NSr₃Te (space group Pm3̄m), (210) surface plane; PBEsol; E_surf 0.4 J m⁻²
Li2Mo3Te4 (space group R3), (01-12) surface; r2SCAN+rVV10 (remark: may be polar); E_surf 0.5 J m⁻²
IrLa₇O₁₂ (space group R3̄), (314̄2) surface plane; r²SCAN; E_surf 1.1 J m⁻²
AlCo₃Si₅ (space group Imm2), (010) surface plane, non-spin-polarized; r²SCAN; E_surf 1.9 J m⁻²
Pt₂W (space group Immm), (051) surface plane; PBEsol; E_surf 2.8 J m⁻²
C₃GeSi₂ (space group Cmc2₁), (100) surface plane; r2SCAN+rVV10; E_surf 2.9 J m⁻²
CdN₆Sn₃Zn₂ (space group I4̄), (110) surface plane; r2SCAN+rVV10; E_surf 1.8 J m⁻²
Ba4Ca8H21F3 (space group P321), (11-21) surface; r²SCAN (remark: perhaps lowered by a distortion); E_surf 0.6 J m⁻²
ordered Ba₀.₅Sr₁.₅GaNbO₆ (space group Ibam), (010) surface plane; r²SCAN; E_surf 1.2 J m⁻²
Ag5CuV2O8 (space group P1), (11-2) surface; r²SCAN; E_surf 0.5 J m⁻²
Nb₂S (space group P6₃/mmc), (0001) surface plane; r2SCAN+D4; E_surf 1.6 J m⁻²
AlCaCoO₄ (space group Pnma), (001) surface plane, non-spin-polarized; r²SCAN; E_surf 2.1 J m⁻²
B₄W (space group P6₃/mmc), (101̄0) surface plane; r²SCAN; E_surf 3.0 J m⁻²
ordered ZnSn₀.₅Si₀.₅N₂ (space group Pc), (110) surface plane; r²SCAN (remark: may be polar); E_surf 1.8 J m⁻²
RaSiSe3 (space group Pnma), (011) surface; r²SCAN; E_surf 0.3 J m⁻²
AgCsSTe₂Zr (space group P2₁/m), (101̄) surface plane; r2SCAN+rVV10; E_surf 0.4 J m⁻²